With r2SCANh, we obtain for a neutral tin-site vacancy in TiSnS4 in P-3m1 (24-atom cell) a computed max. energy gap near EF of 1.076 eV and a computed gap between the highest occupied and lowest unoccupied levels of 1.076 eV.
With DFT (r2SCAN), we obtain for L10 CuNi in P4/mmm an atomic volume of 10.9 Å^3/atom.
Calculations on the (11-20) facet of KLuS2 in R-3m (8.0 Å film) with DFT-PBEsol (remark: doubtful: it includes the strain energy of another functional's geometry) yield a surface energy of 0.72 J/m2.
With DFT-PBEsol, we obtain for TaW2Si6 in C2/m a lowest zone-center optical phonon frequency (negative if imaginary) of 128.9 cm⁻¹.
Calculations on RuPt4 in I4/mmm with DFT-PBEsol yield a density of states within about 0.2 eV of the Fermi energy of 1.261 states/eV per atom.
With WC, we obtain for a neutral tellurium-site vacancy (next to 1 Cd, 2 Mg and 1 Zn) in Mg2CdZnTe4 in Cm (32-atom cell, from the pure elements) a defect formation enthalpy ΔHf of 3.05 eV.
Calculations on the (100) facet of ScInN2 in C2/m (6.8 Å film) with DFT-PBE yield an EA of 2.56 eV.
With DFT (LDA), we obtain for a substitutional antimony impurity at the magnesium site (6-fold site) in trigonal Mg3Bi2 (1 in 18) (remark: doubtful: it includes the strain energy of another functional's geometry) a substitutional energy of 1.21 eV.